Simulation summary

beta-WB in Cmcm, Ag_W, 1 in 14 by HSE06 hybrid DFT -> substitution energy 3.3 eV
LiNbO2 in P63/mmc, Pt substituting for Li, 1 in 8 by optB86b-vdW (remark: doubtful: it includes the strain energy of another functional's geometry) -> substitution energy 6.2 eV
rock-salt ZrC in Fm-3m, Ca_Zr, 1 in 16 by GGA-PBEsol -> substitution energy 4.3 eV
beta-InSe, Rh_Se, 1 in 16 by HSE06 hybrid DFT (remark: doubtful: it includes the strain energy of another functional's geometry) -> substitution energy 3.3 eV
CV2 in P-3m1, Cl_C, 1 in 9 by GGA-PBEsol (remark: doubtful) -> substitution energy 2.5 eV
NpOS in P4/nmm, P substituting for S, 1 in 8 by HSE06 hybrid DFT (remark: doubtful: it includes the strain energy of another functional's geometry) -> substitution energy -1.1 eV
Pb2TlLiO6 in R3, In_Pb (site 2 of 2), 1 in 8 by r2SCAN meta-GGA -> substitution energy -0.2 eV
Sc4CuTe in P21/m, Se substituting for Te, 1 in 4 by r²SCAN+SOC (remark: doubtful: it includes the strain energy of another functional's geometry) -> substitution energy -0.6 eV
Zr2HfScN in P2/m, Ti_Zr, 1 in 12 by r²SCAN+SOC (remark: doubtful: it includes the strain energy of another functional's geometry) -> substitution energy 0.3 eV
In3ZnAsTe4 in P1, Cu_Zn, 1 in 4 by SevenNet-l3i5 (machine-learned potential) -> substitution energy 0.8 eV
Mo3GaSe3 in P63/m, Al substituting for Ga, 1 in 4 by DFT-LDA (remark: doubtful: it includes the strain energy of another functional's geometry) -> substitution energy 0.5 eV
PtIr3Ca2Si4 in C222, Fe_Ir (4-fold site), 1 in 9 by GGA-PBEsol -> substitution energy 1.0 eV
K3H2F in Immm, O substituting for F, 1 in 5 by r2SCAN meta-GGA -> substitution energy 4.1 eV
chalcopyrite ZnSiP2 in I-42d, Ge substituting for Si, 1 in 8 by HSE06 hybrid DFT (remark: doubtful: it includes the strain energy of another functional's geometry) -> substitution energy 0.5 eV
SnAg3Se3 in R-3, Ge_Sn, 1 in 4 by HSE06 hybrid DFT (remark: doubtful: the cells may differ in a second way, such as a distortion that only some of them made, so their differences needn't come from the stated change) -> substitution energy 0.2 eV
MgHg2Zn2Te5 in R3m, Sb substituting for Hg (site 1 of 2), 1 in 8 by r²SCAN+SOC (remark: doubtful: it includes the strain energy of another functional's geometry) -> substitution energy 2.0 eV
RhNb4Ti4 in I4/mmm, vanadium atom occupying a Nb lattice site, 1 in 12 by SOGGA (remark: doubtful: it includes the strain energy of another functional's geometry) -> substitution energy 0.1 eV
Rh2MoTi3 in P-3m1, Ag_Rh (next to 8 Ti), 1 in 12 by PET-OMat-S (machine-learned potential) -> substitution energy 2.2 eV
SnMn3Ge2 in P6/mmm, Cd_Sn, 1 in 6 by vdW-DF2 (remark: doubtful: it includes the strain energy of another functional's geometry) -> substitution energy 0.6 eV
Al2InP3 in R3, Ge_Al (site 1 of 2), 1 in 16 by r²SCAN+rVV10 (remark: doubtful: it includes the strain energy of another functional's geometry) -> substitution energy 2.3 eV
NiAs-type BaO, Rb_Ba, 1 in 18 by r2SCAN meta-GGA -> substitution energy 3.9 eV
Be2H4BNO3F2 in R3, Sn_B, 1 in 4 by r²SCAN+D3(BJ) -> substitution energy 5.3 eV
ZnHg5Te6 in P3m1, In_Hg (site 3 of 5), 1 in 15 by PET-OMAD-S (machine-learned potential) -> substitution energy -0.3 eV
CdPd5P in P4/mmm, As_P, 1 in 4 by SevenNet-0 (machine-learned potential) -> substitution energy 0.5 eV
Zr2Pd9Ga in P4/mmm, Ti substituting for Zr, 1 in 4 by GGA-PBEsol -> substitution energy 0.8 eV
Rh3P2 in C222, S_P, 1 in 12 by r2SCAN meta-GGA -> substitution energy 0.7 eV
CuHg2GaSe4 in I-4, Ni substituting for Ga, 1 in 5 by SevenNet-l3i5 (machine-learned potential) -> substitution energy 1.7 eV
PdZrAs in P6_3/mmc, Ti_Zr (site 1 of 2), 1 in 16 by MS-B86bl (remark: doubtful: it includes the strain energy of another functional's geometry) -> substitution energy 1.0 eV
CaGeO3 perovskite in Pnma, Zn_Ge, 1 in 8 by r²SCAN+D3(BJ)-ATM -> substitution energy 4.5 eV
In4PAs3 in Pm, Si_P, 1 in 4 by r²SCAN+rVV10 (remark: doubtful: it includes the strain energy of another functional's geometry) -> substitution energy 1.7 eV
Zn3MgSSe3 in Cm, Au_Mg, 1 in 4 by AM05 (remark: doubtful: it includes the strain energy of another functional's geometry) -> substitution energy 3.8 eV
HfO2 in P4_2/nmc, Re_Hf, 1 in 16 by HSE06 hybrid DFT (remark: doubtful: two programs disagree under PBEsol) -> substitution energy 8.3 eV